Computed values

CuIr2 (I4/mcm) | SevenNet-0 (machine-learned potential) | formation energy 0.33 eV/atom
α-sodium metaaluminate, +2.4% biaxial strain in the (0001) plane | GW (G0W0@PBEsol) | theoretical band gap 6.82 eV